compound	case	method	center-to-ligand Pb-Cl separation [Å]	smallest angle subtended at lead by two bonded chlorine atoms [°]	maximum bond angle θ(Cl-Pb-Cl) [°]
gaseous PbCl4⁻	doublet, anion of: lead tetrachloride	ωB97X-D3(BJ)	2.537	109	110